Calculated properties

Within optB88-vdW, Ir10 V1 W1 in Imm2 is found to have a calculated band gap E<sub>g</sub> of 0.00 eV. Within DFT-HSE06, C4 Cu1 Ga1 N4 in P-43m is found to have an electron effective mass of 2.24 m₀. Within DFT-r2SCAN, an isolated sheet of B3 Ga1 N2 P2 (uniaxial strain of -1% in the sheet plane, transverse to the shortest primitive vector) is found to have an electron affinity of 3.44 eV. Within PET-OMat-S (machine-learned potential), P1 Se5 Zr4 in C2/m (under biaxial strain of +2.4% in the (001) plane, other dimensions fixed) is found to have an energy relative to the unstrained structure of 11.95 meV/atom and an average of the two in-plane principal stresses (tension taken as positive) of 3.208 GPa.